Computed values

Compound, System, Theory, Remark, log₁₀ of the rate coefficient in cm³ molecule⁻¹ s⁻¹ at 100 °C in the high-pressure limit, log₁₀ of the rate coefficient in cm³ molecule⁻¹ s⁻¹ at 200 °C in the high-pressure limit, log₁₀ of the rate coefficient in cm³ molecule⁻¹ s⁻¹ at 300 °C in the high-pressure limit, log₁₀ of the rate coefficient in cm³ molecule⁻¹ s⁻¹ at 400 °C in the high-pressure limit
the gas-phase reaction Hf(CH3O)(MeCp)2(CH3) + cyclo[NHSiH2NHSiH2] → Hf(cyclo[NSiH2NHSiH2])(MeCp)2(CH3) + CH3OH, second reactant: a molecular model of a silazane ring of two Si; surface modeled: silicon nitride, transition-state theory with Eckart tunneling on PW6B95-D3(BJ)//ωB97X-D3(BJ), "not checked against measurements; a structure keeps a stray imaginary mode; part of the path wasn't followed, so the barrier may be higher", -22.9, -21.7, -20.8, -20.1
protolytic elimination of CH4 from B(CH3)3 + HCl to form BCl(CH3)2 in the gas phase, -, transition-state theory with Eckart tunneling on r2SCAN-D4//ωB97X-D3(BJ), the same calculation in ωB97M-V missed its lab check on rates, -21.8, -20.0, -18.8, -17.9